{"formula": "Cu3Al(100) surface", "sg": "Pmmn, orthorhombic", "case": "film thickness 4.2 Å", "xc": "DFT-r2SCAN", "density of states within about 0.2 eV of the Fermi level [states/eV per atom]": 0.414}